## B27 titanium monosilicide (010) surface, 5.4 Å thick film
DFT (PBEsol) results
mean NN distance: 2.431 Å
film thickness measured between the outermost atomic centers: 3.858 Å
minimum distance between any two atoms: 2.361 Å

## SC16 GaAs [Pa-3], (110) surface, 12.2 Å film
r2SCAN meta-GGA results
calculated VBM–CBM gap: 0.5 eV
expt.: GaAs (phase not stated): band gap = 1.5 eV (single crystal, (110) face, n-type, tunneling gap at clean surface region, scanning tunneling spectroscopy)

## WMoO<sub>4</sub>Br<sub>4</sub> [No. 6], nanosheet, 2 monolayers
rev-vdW-DF2 results
calculated lowest direct bandgap: 1.023 eV

## CsKH<sub>2</sub>F<sub>4</sub> (100) surface [No. 97], 11.9 Å thick film
DFT (PBEsol) results
remark: doubtful: the cells may differ in a second way, such as a distortion that only some of them made, so their differences needn't come from the stated change
VBM depth below vacuum: 7.5 eV

## Be<sub>3</sub>Y<sub>2</sub>As<sub>4</sub> [No. 187]
DFT (PBEsol) results
C<sub>44</sub>: 23.18 GPa
maximum zone-centre vibrational frequency of the computational cell: 673.0 cm-1

## RuCo2 [P-3m1]
PET-OMat-S (machine-learned potential) results
remark: not the ground state
volume: 12 Å³/atom

## α-quartz silica (0001) surface [No. 154], 7.3 Å thick film
HSE06@PBE results
VBM depth below vacuum: 9.9 eV
expt.: SiO2 (amorphous): ionisation energy = 9.4 eV

## MoWSe<sub>4</sub> [No. 187], arsenic atom occupying a selenium lattice site (next to 3 Mo), site fraction 1/16
DFT-LDA results
remark: doubtful: it includes the strain energy of another functional's geometry
ΔE<sub>sub</sub>: 1.4 eV